Simulation summary

Task: estimate the GGA-PBEsol result for B2CS (I-42d).
Answer: ΘD (elastic) 1323 K

Task: estimate the GGA-PBEsol result for Ga4S4TeSe (Imm2).
Answer: ΘD (elastic) 247.2 K

Q: What does GGA-PBEsol give for Na2H2S (C2/c)?
A: The ΘD (elastic) is 379.3 K.

Q: What does GGA-PBEsol give for MoNb2Al9 (Fmmm)?
A: The ΘD (elastic) is 605.8 K.

Q: What does GGA-PBEsol give for Ra2YSbO6 (Fm-3m)?
A: The ΘD (elastic) is 421.7 K.

Q: What does GGA-PBEsol give for Zr2TaC2 (C2/c)?
A: The ΘD (elastic) is 516.3 K.

Task: estimate the GGA-PBEsol result for AgCd2Ga (R3m).
Answer: ΘD (elastic) 167.6 K

Q: What does GGA-PBEsol give for Pb2AlTaO6 (R-3)?
A: The ΘD (elastic) is 452.4 K.